- O_ads on Co(0001) (O2 dose 1.4 L, dosing temperature 350 K): kinetic Monte Carlo on BEEF-vdW (VASP) oxygen coverage 0.27 ML
- oxygen on Ru(0001), after 30 L of O2 at 200 K: kinetic Monte Carlo on the mean of r²SCAN and BEEF-vdW oxygen coverage 0.78 ML